Simulation summary

crystal, space group, system, functional, remark, initial-state Si 2p binding-energy shift from the perfect crystal (mean over 3 atoms 2.6 Å from the defect's centre) [eV], initial-state Si 2p binding-energy shift from the perfect crystal (mean over 3 atoms 3.2 Å from the defect's centre) [eV], initial-state Si 2p binding-energy shift from the perfect crystal (mean over 5 atoms 3.9 Å from the defect's centre) [eV], initial-state Si 2p binding-energy shift from the perfect crystal (mean over 3 atoms 4.6 Å from the defect's centre) [eV]
diamond cubic Si, Fd-3m, "B on Si's site next to Sn on Si's site, charge -1", r2SCAN meta-GGA, such values missed their lab check; one k-point can split like atoms by about 0.3 eV; the frozen core may make Si's shifts 10 to 20% too large, -0.36, -0.43, -0.28, -0.36